First-principles data

[DFT (r2SCAN)] KLuO₂ in R3̄m, rhombohedral: high-frequency dielectric constant = 3.43, lowest Γ-point optical vibrational wavenumber = 104 cm^-1, frequency of the highest optical mode at the Γ point (LO–TO splitting included) = 523 cm^-1
[DFT (r2SCAN)] Ba2SmTaO6 in C2/m: high-frequency dielectric constant = 4.31, lowest Γ-point optical vibrational wavenumber = 44 cm^-1, frequency of the highest optical mode at the Γ point (LO–TO splitting included) = 806 cm^-1, average polar-mode frequency ⟨ω⟩ = 130 cm^-1
[DFT (r2SCAN)] Zr(SCN)₂S in C2/m, monoclinic: high-frequency dielectric constant = 5.59
[DFT (r2SCAN)] NiGe2Se4 in P2/m: high-frequency dielectric constant = 9.25
[DFT (r2SCAN)] Na4LiMg2AlF12 in P-1: high-frequency dielectric constant = 1.90, lowest optical phonon frequency = 100 cm^-1, frequency of the highest optical mode at the Γ point (LO–TO splitting included) = 683 cm^-1, 1/ε_∞ − 1/ε_0 = 0.389
[DFT (r2SCAN)] β-iron tetraphosphide in C2/c, monoclinic: high-frequency dielectric constant = 16.77, lowest optical phonon frequency = 120 cm^-1, frequency of the highest optical mode at the Γ point (LO–TO splitting included) = 534 cm^-1, maximum refractive index n over all polarization directions = 4.15, average Born effective charge of Fe = -5.52 e
[DFT (r2SCAN)] PdTeO₃ in C2/m, monoclinic: high-frequency dielectric constant = 5.74
[DFT (r2SCAN)] sodium metasilicate in Cmc2₁, orthorhombic: high-frequency dielectric constant = 2.34
[DFT (r2SCAN)] Bi3CdO5I in P21: high-frequency dielectric constant = 5.41
[DFT (r2SCAN)] Na₂BeSe₂ in Ibam, orthorhombic: high-frequency dielectric constant = 4.23
[hybrid DFT (HSE06)] bismuth niobate in C2/c, monoclinic: high-frequency dielectric constant = 5.69, lowest Γ-point optical vibrational wavenumber = 62 cm^-1, frequency of the highest optical mode at the Γ point (LO–TO splitting included) = 806 cm^-1
[hybrid DFT (HSE06)] monoclinic soda ash: high-frequency dielectric constant = 2.20, lowest Γ-point optical vibrational wavenumber = -77 cm^-1, frequency of the highest optical mode at the Γ point (LO–TO splitting included) = 1607 cm^-1
[DFT (r2SCAN)] KSi₂BO₆ in I4₁/a, tetragonal: high-frequency dielectric constant = 2.43
[DFT (r2SCAN)] ZnIr₂Te₄ in Fd3̄m, cubic: high-frequency dielectric constant = 14.84
[DFT (r2SCAN)] InS in Pnnm: high-frequency dielectric constant = 7.85, lowest Γ-point optical vibrational wavenumber = 41 cm^-1, frequency of the highest optical mode at the Γ point (LO–TO splitting included) = 338 cm^-1
[DFT (PBEsol)] Ac₂MgZrO₆ in P2₁/c, monoclinic: high-frequency dielectric constant = 4.81, lowest Γ-point optical vibrational wavenumber = 51 cm^-1, frequency of the highest optical mode at the Γ point (LO–TO splitting included) = 748 cm^-1, average polar-mode frequency ⟨ω⟩ = 104 cm^-1
[hybrid DFT (HSE06)] Sc(CO₃)F in Pmma, orthorhombic: high-frequency dielectric constant = 2.60, lowest Γ-point optical vibrational wavenumber = 71 cm^-1, frequency of the highest optical mode at the Γ point (LO–TO splitting included) = 1817 cm^-1
[DFT (r2SCAN)] cubic perovskite rubidium cadmium trifluoride: high-frequency dielectric constant = 2.30, lowest Γ-point optical vibrational wavenumber = 69 cm^-1, frequency of the highest optical mode at the Γ point (LO–TO splitting included) = 476 cm^-1
[DFT (r2SCAN)] BeBrCl in Pmm2, orthorhombic: high-frequency dielectric constant = 3.12
[DFT (r2SCAN)] Ca2MgGaN3 in Cm: high-frequency dielectric constant = 5.66, lowest Γ-point optical vibrational wavenumber = 161 cm^-1, frequency of the highest optical mode at the Γ point (LO–TO splitting included) = 727 cm^-1, average polar-mode frequency ⟨ω⟩ = 287 cm^-1
[DFT (r2SCAN)] Na₂PdO₃ in C2/m, monoclinic: high-frequency dielectric constant = 5.57, lowest Γ-point optical vibrational wavenumber = 142 cm^-1, frequency of the highest optical mode at the Γ point (LO–TO splitting included) = 599 cm^-1, lowest IR-active phonon frequency = 142 cm^-1, static birefringence = 0.75
[DFT (r2SCAN)] K₃BC₂N₂ in Cm, monoclinic: high-frequency dielectric constant = 3.20, lowest Γ-point optical vibrational wavenumber = 59 cm^-1, frequency of the highest optical mode at the Γ point (LO–TO splitting included) = 1959 cm^-1, combined spectral width of the hyperbolic regions = 279 cm^-1, lowest IR-active phonon frequency = 59 cm^-1
[DFT (r2SCAN)] lithium rhodanide in C2/m, monoclinic: high-frequency dielectric constant = 3.09
[DFT (r2SCAN)] beta-SrCN2 in R-3m: high-frequency dielectric constant = 3.02, lowest Γ-point optical vibrational wavenumber = 205 cm^-1, frequency of the highest optical mode at the Γ point (LO–TO splitting included) = 2187 cm^-1